Relaxed structures from a DFT study of P on Se's site next to a vacancy of W in WSe2 (P63/mmc); 2H polytype, at the measured lattice

They can include metastable forms, forms that only their symmetry keeps from distorting, and reference structures, such as a clean host or a free molecule. Many lattices were held, and may come from another functional. Learned potentials proposed many of the starting structures, and made any amorphous part.

A supercell with the defect (1 P, 47 Se and 23 W atoms, charge -1, net moment 2 μB), relaxed in r2SCAN:
71
Lattice="-9.846 5.6846 0 -9.846 -5.6846 0 3.282 0 12.96" pbc="T T T"
Se -8.192 -4.74 1.566
Se -13.118 -1.896 1.572
Se -9.835 -1.898 1.569
Se -6.554 -1.898 1.569
Se -3.263 -1.894 1.567
Se -14.757 0.946 1.57
Se -11.476 0.945 1.566
Se -8.196 0.949 1.563
Se -4.914 0.948 1.569
Se -1.629 0.939 1.566
Se -9.837 3.789 1.563
Se -6.554 3.789 1.563
W -9.832 -3.794 3.236
W -6.551 -3.793 3.238
W -14.758 -0.949 3.239
W -11.476 -0.949 3.236
W -8.192 -0.945 3.234
W -4.908 -0.947 3.233
W -1.624 -0.949 3.241
W -13.115 1.895 3.236
W -9.832 1.895 3.233
W -6.553 1.895 3.237
W -3.268 1.893 3.234
W -8.191 4.734 3.231
Se -8.193 -4.746 4.906
Se -13.118 -1.897 4.908
Se -9.834 -1.897 4.899
Se -6.551 -1.895 4.901
Se -3.272 -1.896 4.902
Se -14.756 0.946 4.906
Se -11.474 0.946 4.902
Se -8.194 0.946 4.905
Se -4.912 0.948 4.905
Se -1.631 0.948 4.904
Se -9.827 3.789 4.906
Se -6.554 3.788 4.908
Se -9.9 -3.78 8.023
Se -6.554 -3.8 8.042
Se -8.213 -0.998 8.046
Se -14.709 -0.89 8.047
Se -11.46 -0.928 8.038
Se -1.673 -0.912 8.024
Se -13.082 1.932 8.043
Se -9.831 1.886 8.047
Se -4.93 -0.975 8.053
Se -6.583 1.824 8.065
Se -3.355 1.939 8.118
Se -7.999 4.622 8.432
W -8.254 -4.611 9.704
W -9.86 -1.905 9.727
W -6.564 -1.919 9.724
W -3.279 -1.882 9.729
W -13.097 -1.789 9.736
W -11.471 0.944 9.723
W -8.219 0.866 9.713
W -4.997 0.887 9.738
W -14.706 0.997 9.701
W -1.659 0.954 9.727
W -9.976 3.765 9.709
P -7.957 4.597 10.76
Se -14.775 -0.926 11.323
Se -9.874 -3.797 11.414
Se -6.56 -3.83 11.379
Se -8.208 -0.985 11.402
Se -4.931 -0.984 11.408
Se -11.453 -0.922 11.421
Se -1.646 -0.922 11.418
Se -13.098 1.912 11.399
Se -9.814 1.903 11.384
Se -6.593 1.864 11.352
Se -3.341 1.935 11.358

A supercell with the defect (1 P, 47 Se and 23 W atoms, charge -1, net moment 2 μB), relaxed in HSE06:
71
Lattice="-9.846 5.6846 0 -9.846 -5.6846 0 3.282 0 12.96" pbc="T T T"
Se -8.19 -4.739 1.578
Se -13.117 -1.895 1.584
Se -9.833 -1.897 1.582
Se -6.552 -1.896 1.583
Se -3.263 -1.893 1.581
Se -14.755 0.947 1.583
Se -11.475 0.948 1.579
Se -8.193 0.949 1.575
Se -1.628 0.942 1.581
Se -4.911 0.95 1.582
Se -9.834 3.791 1.575
Se -6.551 3.79 1.576
W -9.831 -3.793 3.236
W -6.55 -3.792 3.237
W -14.756 -0.947 3.239
W -11.474 -0.947 3.236
W -8.191 -0.944 3.234
W -4.907 -0.946 3.234
W -1.623 -0.947 3.241
W -13.114 1.895 3.236
W -9.83 1.896 3.232
W -6.551 1.896 3.237
W -3.267 1.895 3.236
W -8.189 4.735 3.231
Se -8.19 -4.744 4.891
Se -13.116 -1.895 4.894
Se -9.832 -1.895 4.887
Se -6.55 -1.894 4.888
Se -3.27 -1.895 4.889
Se -14.755 0.947 4.894
Se -11.472 0.947 4.889
Se -8.192 0.948 4.891
Se -4.912 0.949 4.893
Se -1.628 0.949 4.892
Se -9.826 3.789 4.891
Se -6.552 3.79 4.894
Se -9.907 -3.778 8.033
Se -11.454 -0.924 8.046
Se -1.682 -0.91 8.035
Se -6.56 -3.801 8.058
Se -8.216 -1.003 8.059
Se -4.934 -0.984 8.062
Se -14.695 -0.881 8.054
Se -6.586 1.804 8.076
Se -13.082 1.934 8.055
Se -9.831 1.889 8.062
Se -3.362 1.94 8.129
Se -7.99 4.615 8.455
W -8.266 -4.614 9.705
W -9.864 -1.907 9.726
W -6.566 -1.922 9.725
W -3.283 -1.881 9.728
W -13.087 -1.782 9.733
W -11.47 0.946 9.721
W -8.223 0.858 9.715
W -4.999 0.871 9.736
W -14.704 1.001 9.702
W -1.664 0.955 9.724
W -9.981 3.774 9.709
P -7.962 4.598 10.763
Se -14.76 -0.923 11.306
Se -6.593 1.843 11.341
Se -3.348 1.936 11.34
Se -9.884 -3.795 11.402
Se -6.565 -3.834 11.366
Se -8.212 -0.992 11.39
Se -4.933 -0.993 11.4
Se -11.448 -0.918 11.407
Se -1.655 -0.92 11.406
Se -13.096 1.914 11.386
Se -9.817 1.905 11.369

A supercell with the defect (1 P, 47 Se and 23 W atoms, charge -1, net moment 2 μB), relaxed in PBEsol:
71
Lattice="-9.846 5.6846 0 -9.846 -5.6846 0 3.282 0 12.96" pbc="T T T"
Se -8.194 -4.739 1.565
Se -13.119 -1.895 1.569
Se -9.836 -1.897 1.568
Se -6.554 -1.896 1.568
Se -3.266 -1.894 1.571
Se -14.757 0.948 1.568
Se -11.478 0.947 1.565
Se -8.199 0.95 1.558
Se -4.912 0.948 1.566
Se -1.63 0.943 1.569
Se -9.839 3.79 1.566
Se -6.556 3.792 1.559
W -9.833 -3.792 3.24
W -6.551 -3.792 3.24
W -14.758 -0.947 3.239
W -11.478 -0.948 3.238
W -8.193 -0.943 3.235
W -4.91 -0.945 3.237
W -1.626 -0.947 3.247
W -13.117 1.895 3.241
W -9.833 1.894 3.236
W -6.553 1.896 3.236
W -3.269 1.896 3.238
W -8.192 4.736 3.233
Se -8.193 -4.744 4.91
Se -13.122 -1.895 4.914
Se -9.835 -1.894 4.906
Se -6.553 -1.893 4.906
Se -3.275 -1.895 4.911
Se -14.757 0.944 4.915
Se -11.475 0.946 4.909
Se -8.192 0.948 4.91
Se -4.915 0.951 4.911
Se -1.631 0.95 4.912
Se -9.829 3.788 4.911
Se -6.554 3.788 4.909
Se -9.899 -3.774 8.021
Se -6.551 -3.777 8.017
Se -8.215 -0.993 8.042
Se -11.476 -0.935 8.036
Se -1.674 -0.918 8.028
Se -13.08 1.934 8.034
Se -9.84 1.877 8.037
Se -4.931 -0.957 8.059
Se -14.733 -0.897 8.052
Se -6.58 1.849 8.086
Se -3.351 1.934 8.129
Se -8.028 4.641 8.356
W -8.229 -4.61 9.69
W -9.861 -1.9 9.726
W -6.564 -1.915 9.724
W -3.283 -1.89 9.731
W -11.477 0.94 9.723
W -8.227 0.871 9.71
W -14.719 1.005 9.679
W -1.652 0.95 9.733
W -9.958 3.749 9.703
W -13.098 -1.804 9.752
W -4.983 0.894 9.763
P -7.868 4.557 10.67
Se -14.799 -0.94 11.305
Se -9.854 -3.798 11.406
Se -6.552 -3.828 11.378
Se -8.208 -0.978 11.406
Se -4.929 -0.992 11.419
Se -11.45 -0.923 11.43
Se -1.639 -0.937 11.413
Se -13.113 1.897 11.4
Se -9.818 1.898 11.389
Se -6.597 1.857 11.37
Se -3.32 1.926 11.384

A supercell with the defect (1 P, 47 Se and 23 W atoms, charge -1, net moment 2 μB), relaxed in RPBE:
71
Lattice="-9.846 5.6846 0 -9.846 -5.6846 0 3.282 0 12.96" pbc="T T T"
Se -8.195 -4.737 1.54
Se -13.122 -1.892 1.547
Se -9.838 -1.895 1.545
Se -6.556 -1.894 1.547
Se -3.265 -1.889 1.541
Se -14.76 0.949 1.545
Se -11.477 0.95 1.542
Se -1.631 0.942 1.543
Se -8.2 0.953 1.536
Se -4.916 0.951 1.544
Se -9.841 3.794 1.537
Se -6.558 3.794 1.537
W -9.834 -3.791 3.236
W -6.554 -3.791 3.237
W -14.76 -0.945 3.238
W -11.479 -0.946 3.235
W -8.196 -0.94 3.233
W -4.91 -0.943 3.233
W -1.626 -0.946 3.241
W -13.119 1.899 3.235
W -9.833 1.899 3.232
W -6.555 1.898 3.235
W -3.271 1.898 3.234
W -8.194 4.738 3.23
Se -8.196 -4.743 4.93
Se -13.123 -1.893 4.932
Se -9.837 -1.893 4.923
Se -6.554 -1.892 4.922
Se -3.275 -1.892 4.926
Se -14.758 0.948 4.931
Se -11.477 0.95 4.923
Se -8.196 0.95 4.929
Se -4.916 0.952 4.929
Se -1.634 0.952 4.927
Se -9.83 3.792 4.93
Se -6.557 3.792 4.929
Se -9.89 -3.786 8.006
Se -6.553 -3.791 8.012
Se -8.212 -0.994 8.024
Se -4.928 -0.966 8.036
Se -14.725 -0.902 8.026
Se -11.467 -0.937 8.015
Se -1.663 -0.922 8.008
Se -13.086 1.927 8.018
Se -9.837 1.878 8.02
Se -6.58 1.841 8.051
Se -3.342 1.93 8.096
Se -7.98 4.611 8.404
W -8.232 -4.616 9.707
W -9.858 -1.906 9.729
W -6.563 -1.917 9.727
W -3.278 -1.89 9.731
W -13.101 -1.805 9.737
W -11.475 0.937 9.724
W -8.226 0.872 9.712
W -4.986 0.897 9.744
W -1.65 0.946 9.732
W -14.718 0.998 9.696
W -9.959 3.746 9.713
P -7.907 4.569 10.753
Se -14.804 -0.942 11.327
Se -9.861 -3.803 11.437
Se -6.553 -3.828 11.411
Se -8.206 -0.978 11.428
Se -4.928 -0.98 11.435
Se -11.459 -0.93 11.445
Se -1.638 -0.935 11.44
Se -13.106 1.902 11.423
Se -9.818 1.893 11.415
Se -6.595 1.882 11.37
Se -3.327 1.928 11.39
